Simulation summary

formula & case & theory & result \\
\hline
Sr adatom on a free-standing 1H-MoSe₂ monolayer containing a single top-layer Se vacancy & adsorption geometry, approach from the underside & r2SCAN+rVV10 & net Bader charge of Sr 1.53 e; Hirshfeld spin population of Sr, N↑ − N↓ 0.00 Bohr magnetons; total magnetisation 2 Bohr magnetons; minimum Sr–Se distance 2.87 Å; minimum Sr–Mo distance 3.62 Å \\
monoclinic HfO₂ & S_O–Sr_Hf complex, charge -2, on the O site with 3 Hf at 2.04 to 2.14 Å, atom: Sr with 6 O at 2.28 to 2.51 Å and 1 S at 2.77 Å, part of the defect & DFT (r2SCAN) & ground-state Bader charge of Sr 1.56 e \\